DFT results

tetragonal Mg2Zn3O5 (I-4m2) (-0.75% uniaxial strain along [001]) was studied in DFT (LDA), where its reciprocal of the direction-averaged inverse hole effective mass equals 0.859 m_e. matlockite PbFCl (at 4 GPa) was studied in DFT-PBEsol, where its reciprocal of the direction-averaged inverse hole effective mass equals 0.854 m_e. monoclinic CuGaW2O8 (P2) (-1.5% biaxial strain in the (001) plane) was studied in DFT-PBE (remark: doubtful), where its reciprocal of the direction-averaged inverse hole effective mass equals 3.173 m_e. LiAgGa2S4 (I-42m) (+2.4% biaxial strain in the (001) plane, other dimensions held) was studied in DFT-PBEsol (remark: doubtful), where its reciprocal of the direction-averaged inverse hole effective mass equals 0.593 m_e and its energy difference ΔE with respect to the unstrained lattice equals 8.943 meV per atom. tetragonal HfZrGe2O8 (I-4) (-0.5% uniaxial strain along [110]) was studied in DFT-PBE (remark: doubtful), where its reciprocal of the direction-averaged inverse hole effective mass equals 1.454 m_e. orthorhombic Si2N2O (Cmc21) (+1% biaxial strain in the (001) plane) was studied in PBE+D3(BJ), where its reciprocal of the direction-averaged inverse hole effective mass equals 2.088 m_e. monoclinic SiO2 (C2) was studied in DFT-PBE (remark: doubtful), where its reciprocal of the direction-averaged inverse hole effective mass equals 4.667 m_e. trigonal Al3PAs2 (P3m1) (+1.5% biaxial strain in the (11-20) plane, other dimensions held) was studied in DFT-PBE, where its reciprocal of the direction-averaged inverse hole effective mass equals 0.275 m_e, its energy difference ΔE with respect to the unstrained lattice equals 5.321 meV per atom and its ⟨σ_∥⟩ (tension positive) equals 2.487 GPa. orthorhombic MgSiAs2O8 (Amm2) (+2% uniaxial strain along [010], other dimensions held) was studied in DFT-r2SCAN (remark: doubtful), where its reciprocal of the direction-averaged inverse hole effective mass equals 2.714 m_e. Within DFT-PBE, orthorhombic Pb3ZrTi2O9 (Cmmm) (at 4 GPa) is found to have a reciprocal of the direction-averaged inverse hole effective mass of 0.470 m_e. Within DFT-r2SCAN, tetragonal HgBe4Te5 (I-4) is found to have a reciprocal of the direction-averaged inverse hole effective mass of 0.296 m_e. Within DFT-r2SCAN, orthorhombic KFeHf2O6 (Amm2) (remark: not the ground state) is found to have a reciprocal of the direction-averaged inverse hole effective mass of 1.833 m_e and a maximum site-projected spin moment of 3.683 Bohr magnetons.